r²SCAN gives Ba$_{24}$Hf$_5$MoO$_{36}$ (space group #147) (remark: the magnetic order is undecided) a net moment of 0.03 μB per atom.

r²SCAN gives Rb$_3$MnBr$_5$ (space group #140) a volume of 36.0 Å³ per atom.